* Ta2O5 (Pmmn): DFT-PBEsol formation energy per atom -2.90 eV/atom; vs experiment: Ta2O5 (phase not stated): formation enthalpy = -489 kcal/mol, or -3.029 eV/atom (298 K)
* MnTe2Zn (R3m, no. 160), point defect Vac_Te^× (next to 3 Mn and 1 Zn), 28 atoms per supercell: DFT-PBEsol (remark: not the ground state) max. atomic spin moment m_s 4.308 μB
* CdMgO6Zn4 (Pmm2, no. 25), point defect Cu_Zn (site 2 of 2), 1 out of 8: DFT-PBEsol total spin magnetic moment of the cell 0.999 μB, max. atomic spin moment m_s 0.559 μB
* Ru2GaP (P21), (100) surface, 9.4 Å film: PET-OMat-S (machine-learned potential) surface energy γ 1.84 J/m^2
* Ga2AlAs2Sb (Cm), Ge substituting for Sb, 1 in 6: PET-OMat-S+D3(BJ) (machine-learned potential) energy of substitution 0.36 eV
* ordered PbS0.8Se0.2 (I4/mmm, no. 139): PET-OMAD-S (machine-learned potential) cell volume per atom 26.3 A^3/atom
* theta-Al2O3, (0 0 1)-oriented surface, slab thickness = 10.9 Å: AM05 EA 3.82 eV; vs experiment: Al2O3 (phase not stated): electron affinity = 1.92 eV
* GaSb, (110)-oriented slab, approx. thickness 9 Å, P instead of the outermost Sb: PBEsol+D3 EA 4.33 eV
* AsB3N2 (Imm2, no. 44), (1 0 0)-oriented surface, slab thickness = 5.7 Å: DFT (LDA) surface energy γ 0.16 J/m^2
* Te-I, point defect As_Te, 1 out of 27: PET-MAD-S 1.6 (machine-learned potential) (remark: doubtful: it includes the strain energy of another functional's geometry) energy of substitution 0.51 eV
* ordered Mg0.5Zn0.5O (P3m1, no. 156), point defect Mn_Zn (site 1 of 3), 1 out of 9: RPBE total spin magnetic moment of the cell 5 μB, max. atomic spin moment m_s 4.519 μB
* N3Sc2Y (C2/m, no. 12), point defect Si_N (site 1 of 2), 1 out of 15: DFT-PBE (remark: doubtful) total spin magnetic moment of the cell 0.107 μB, max. atomic spin moment m_s 0.018 μB
* GeSiW (I4mm, no. 107), (1 1 0)-oriented surface, slab thickness = 13.8 Å: SevenNet-0 (machine-learned potential) surface energy γ 0.94 J/m^2
* PtSeTe (P3m1, no. 156), (11-20)-oriented surface, slab thickness = 7.9 Å: DFT-PBEsol DOS within ~0.2 eV of E_F 0.678 states/eV per atom
* 9R-ZnS (R3m), (11-20) surface, 3.8 Å film: DFT-PBE VBM depth below vacuum 6.25 eV; vs experiment: ZnS (phase not stated): ionisation energy = 7.5 eV
* BaSrPb2O6 (Imm2): DFT (LDA) highest Gamma-point phonon wavenumber of the calculated cell 604.7 cm^-1